AlN, V$_\text{N}$–V$_\text{Al}$ complex, charge +3, spin 3/2, about Cs symmetry, nucleus: Al with 4 N at 1.87 to 1.89 Å, 1.89 Å from the atom with the most spin, mean of 2 alike, the higher in isotropic coupling's size of 2 such by PBEsol on HSE06 geometries (remark: a state with opposed spins is lower; the ground state is unsure; the isotropic part lacks core polarization) → isotropic ²⁷Al HFCC -8.14 MHz, axial part b of the aluminum-27 hyperfine interaction (A∥ = A$_{iso}$ + 2b) 0.27 MHz